Computed values

DFT (r2SCAN) run on In2S3 (R-3c), +0.75% uniaxial strain along [0001] finished: electron band mass = 0.10 m_e
hybrid DFT (HSE06) run on MnTiHfBa3O9 (P3m1, trigonal) finished: net magnetization = 0.20 μB/atom